Computed values

Formula	Space group	System	Functional	Remark	Electron affinity [eV]
InAl2P3(11-20) surface	P3m1	4.0 Å thick film	HSEsol	-	3.50
MgCdCl2Br2	Cm	sheet, 2 layers	PBEsol+D3(BJ)	doubtful	3.88
BiInSe3	-	sheet, under -0.8% of biaxial strain in its plane	HSE06+D3(BJ)-ATM	doubtful	4.88
W2MoS3Se3	Cm	2D slab, 2 layers thick	rev-vdW-DF2	doubtful	4.24
HfSe2(001) surface	P21/c	9.9 Å thick film	DFT (PBEsol)	-	4.37
TlGaSSe	-	2D slab	SCAN	doubtful	4.81
LaYO3(010) surface	P21/m	5.7 Å thick film	PBE0@PBE	-	0.81
rutile MgF2	P42/mnm	(001) surface, 7.7 Å film	DFT (LDA)	-	2.08
ordered Hf0.5Ti0.5O2(100) surface	I-4m2	5.8 Å thick film	HSEsol	-	3.54
SnBiSbTe4	P21/m	2D slab, 1-layer	rev-vdW-DF2	-	4.49
CaMoO4	-	(001) film, about 8 Å thick, with Se for the outermost O	DFT (r2SCAN)	-	4.84
Al3NPSb(010) surface	Cm	7.3 Å thick film	DFT (r2SCAN)	-	3.77
ordered In0.5Ga0.5P(11-20) surface	P3m1	6.0 Å thick film	DFT (r2SCAN)	-	4.42
ordered GaP0.4As0.6(010) surface	Cm	7.9 Å thick film	PBEsol+D3	-	4.14
ZrPtS2Se2	Pm	2D slab, 4 layers thick	PBE+D3(BJ)	doubtful	4.85
Al2Si2O7(001) surface	C2/c	4.4 Å thick film	DFT (PBE)	-	2.47